hexagonal Ca$_{5}$Ir$_{3}$O$_{12}$ [P$\bar{6}$2m], O 1s core electrons, reference: IrO2, in space group 136 by r2SCAN meta-GGA => binding energy E$_{B}$ (E$_{F}$ = 0) 528.79 eV, BE shift -1.21 eV, initial-state CLS -1.47 eV, final-state contribution to the core-level shift 0.26 eV
hexagonal CuLuO$_{2}$ [P6$_{3}$/mmc] by r2SCAN meta-GGA => static k value 10.5
orthorhombic AuBaLaSSe$_{2}$ [Cmcm] by r²SCAN + spin-orbit coupling => undoped electrical conductivity over relaxation time along the a axis at 900 K 0.00024 ×10¹⁸ per Ω m s, intrinsic σ/τ along b at 900 K 0.00012 ×10¹⁸ per Ω m s, intrinsic electrical conductivity in the c direction divided by the relaxation time at 900 K 9.6e-05 ×10¹⁸ per Ω m s
YPtGe [Pnma] by r2SCAN meta-GGA => percent change in lattice parameter a per 1% change in volume 0.47, per cent change in b-axis length for a unit-cell volume change of 1 per cent 0.27, axial strain ε$_{c}$ (%) at a volume strain of 1% 0.27
hexagonal C$_{3}$Ca$_{3}$Se [P$\bar{6}$m2] by r2SCAN meta-GGA (remark: signs depend on the cell's orientation) => ionic contribution to the clamped EO tensor element r$_{22}$ 0.25 pm/V
rhombohedral CoO$_{12}$P$_{3}$TiZn [R3c] by r²SCAN+U => mean onsite force constant of the zinc atoms 94 N/m, mean onsite force constant of the cobalt atoms 264 N/m, mean onsite force constant of the titanium atoms 404 N/m, mean onsite force constant of the phosphorus atoms 954 N/m, mean onsite force constant of the oxygen atoms 342 N/m
trigonal Al$_{2}$C$_{2}$Sr [P$\bar{3}$m1] by r2SCAN meta-GGA => enthalpy of formation -0.22 eV atom⁻¹
rhombohedral Mg$_{3}$Ni$_{5}$O$_{8}$ [R$\bar{3}$m], T/K = 300 by r²SCAN+U => median mean free path of heat-carrying phonons 86 nm, median group velocity of heat-carrying phonons 4.3 km/s, median relaxation time of heat-carrying phonons 21 ps
orthorhombic Ag$_{2}$O$_{5}$Si$_{2}$ [Pbcn], CB electrons by r²SCAN + spin-orbit coupling => Seebeck coefficient at 600 K and a carrier concentration of 1e+18 cm⁻³ -524 uV/K, Seebeck coefficient at 600 K and a carrier concentration of 1e+19 cm⁻³ -327 uV/K, Seebeck coefficient at 600 K and a carrier concentration of 1e+20 cm⁻³ -147 uV/K, Seebeck coefficient at 600 K and a carrier concentration of 1e+21 cm⁻³ -42 uV/K
Ca3AlSb3 [Pnma], at 300 K by r²SCAN+rVV10 => lattice thermal conductivity along the a axis 1.8 W/m·K, b-direction phonon thermal conductivity k$_{ph}$ 2.8 W/m·K, phonon thermal conductivity parallel to c 1.2 W/m·K
tetragonal AsTa [I4$_{1}$md] by r2SCAN meta-GGA => vibrational free energy F$_{vib}$ at T = 50 K 34 meV per atom, vibrational free energy F$_{vib}$ at T = 100 K 31 meV per atom, vibrational free energy F$_{vib}$ at T = 200 K 15 meV per atom, vibrational free energy F$_{vib}$ at T = 298 K -12 meV per atom, vibrational free energy F$_{vib}$ at T = 600 K -136 meV per atom, vibrational free energy F$_{vib}$ at T = 1000 K -360 meV per atom
Ruddlesden–Popper Cl$_{2}$Cs$_{2}$I$_{2}$Sn by r²SCAN + spin-orbit coupling => intrinsic carrier concentration at 900 K 5e+15 cm^-3